| Compound | Symmetry | Theory | Result |
|---|---|---|---|
| tetragonal Ga3Ru4Ta | I4/mmm | DFT (r2SCAN) | N_5d(EF) of Ta in states/(eV·Ta atom) 0.18; N_4d(EF) of Ru in states/(eV·Ru atom) 0.72; N_4s(EF) of Ga in states/(eV·Ga atom) 0.021; N_4p(EF) of Ga in states/(eV·Ga atom) 0.11 |
| cubic Cu2Zr4O | Fd-3m | DFT (r2SCAN) | N_4d(EF) of Zr in states/(eV·Zr atom) 0.82; N_3d(EF) of Cu in states/(eV·Cu atom) 0.14; N_2p(EF) of O in states/(eV·O atom) 0.042 |